First-principles data

HfSiO4 [I41/amd], P on Si's site next to P on Si's site, charge +1, spin 1/2, about C1 symmetry, nucleus: P with 4 O at 1.54 Å, part of the defect, 3.47 Å from the atom with the most spin
functional: r²SCAN on HSE06 geometries
remark: this charge is never the stable one
Voronoi atomic spin population ρ: 0.002 electrons

4H-carborundum, complex formed by a vanadium atom occupying a Si lattice site and a F atom occupying a C lattice site, 4H polytype, charge -1, spin 3/2, on the hexagonal site of Si and the quasi-cubic site of C, about Cs symmetry, nucleus: Si with 4 C at 1.84 to 1.91 Å, 3.08 Å from the atom with the most spin, mean of 2 alike
functional: DD-PBE0 on HSE06 geometries
Voronoi atomic spin population ρ: 0.031 electrons

baddeleyite (zirconium(IV) oxide), Hf$_{Zr}$–Cl$_{O}$ center, charge 0, spin 1/2, on the O site with 3 Zr at a mean 2.09 Å, about C1 symmetry, nucleus: Zr with 7 O at 2.06 to 2.30 Å, 3.3 Å from the atom with the most spin
functional: r²SCAN on HSE06 geometries
Voronoi atomic spin population ρ: 0.022 electrons

beta-Ga2O3 [C2/m], Fe on Ga's site next to Zr on Ga's site, charge +1, spin 5/2, on the Ga site with 6 O at a mean 2.00 Å and the Ga site with 6 O at a mean 2.00 Å, about C1 symmetry, nucleus: Zr with 6 O at 2.01 to 2.17 Å, part of the defect, 3.13 Å from the atom with the most spin
functional: r²SCAN on HSE06 geometries
Voronoi atomic spin population ρ: 0.003 electrons

wurtzite GaN [P63mc], Mn on Ga's site next to Sc on Ga's site, charge +1, spin 3/2, about Cs symmetry, nucleus: Ga with 4 N at 1.93 to 1.98 Å, 3.25 Å from the atom with the most spin, mean of 2 alike
functional: DD-PBE0 on HSE06 geometries
Voronoi atomic spin population ρ: 0.006 electrons

monoclinic hafnium(IV) oxide [P2$_1$/c, No. 14], Y$_{Hf}$–Si$_{Hf}$ center, charge 0, spin 1/2, about C1 symmetry, nucleus: Hf with 7 O at 2.01 to 2.27 Å, 2.12 Å from the atom with the most spin
functional: HSE06
remark: a lower, rearranged state exists
Voronoi atomic spin population ρ: -0.015 electrons
atomic s spin population ρ$_s$ (PAW sphere): -0.001 electrons
p contribution to the site's PAW-sphere spin magnetisation: -0.001 electrons
N$_d$↑ − N$_d$↓ in the atom's PAW sphere: -0.014 electrons

cubic yttrium sesquioxide, Sb$_{Y}$, charge -3, spin 1/2, on the Y site with 6 O at a mean 2.28 Å, about C2 symmetry, nucleus: Y with 6 O at 2.15 to 2.36 Å, 3.67 Å from the atom with the most spin, mean of 2 alike
functional: HSE06
remark: this charge is never the stable one
Voronoi atomic spin population ρ: 0.005 electrons
atomic s spin population ρ$_s$ (PAW sphere): 0.001 electrons
p contribution to the site's PAW-sphere spin magnetisation: 0.004 electrons
N$_d$↑ − N$_d$↓ in the atom's PAW sphere: 0.006 electrons
f-orbital spin population in the atom's PAW sphere: 0.001 electrons

hafnium zirconate [Pc, No. 7], W$_{Hf}$–Si$_{Hf}$ center, polar orthorhombic phase, Hf and Zr in alternate (001) planes, charge -1, spin 3/2, about C1 symmetry, nucleus: Zr with 7 O at 2.06 to 2.30 Å, 3.34 Å from the atom with the most spin
functional: HSE06
Voronoi atomic spin population ρ: 0.012 electrons
atomic s spin population ρ$_s$ (PAW sphere): 0.004 electrons
N$_d$↑ − N$_d$↓ in the atom's PAW sphere: 0.009 electrons

diamond cubic elemental silicon [Fd$\bar{3}$m, No. 227], Cl$_{i}$, charge 0, spin 1/2, about C2 symmetry, nucleus: Si with 4 Si at 2.36 Å, 5.04 Å from the atom with the most spin, mean of 2 alike
functional: PBEsol on HSE06 geometries
remark: the cell is far too small for this state; sensitive to the k-mesh
Voronoi atomic spin population ρ: 0.004 electrons

zincblende gallium monophosphide [F$\bar{4}$3m, No. 216], Li$_{Ga}$, charge -1, spin 1/2, about C3v symmetry, nucleus: P with 3 Ga at 2.31 to 2.33 Å and 1 Li at 2.33 Å, 3.94 Å from the atom with the most spin, mean of 3 alike
functional: HSE06
Voronoi atomic spin population ρ: 0.033 electrons
atomic s spin population ρ$_s$ (PAW sphere): 0.002 electrons
p contribution to the site's PAW-sphere spin magnetisation: 0.020 electrons

wurtzite AlN [P63mc], Be on Al's site next to Mg on Al's site, charge 0, spin 1, about C1 symmetry, nucleus: Al with 4 N at 1.83 to 1.89 Å, 1.89 Å from the atom with the most spin
functional: HSE06
Voronoi atomic spin population ρ: -0.002 electrons
atomic s spin population ρ$_s$ (PAW sphere): -0.003 electrons
p contribution to the site's PAW-sphere spin magnetisation: -0.005 electrons
N$_d$↑ − N$_d$↓ in the atom's PAW sphere: 0.004 electrons

quartz (silicon(IV) oxide) [P3$_2$21, No. 154], Na$_{i}$–Zr$_{Si}$ center, charge 0, spin 1/2, about C1 symmetry, nucleus: Zr with 4 O at 1.97 to 2.06 Å, part of the defect and with the most spin
functional: PBEsol on HSE06 geometries
remark: this charge is never the stable one
Voronoi atomic spin population ρ: 0.573 electrons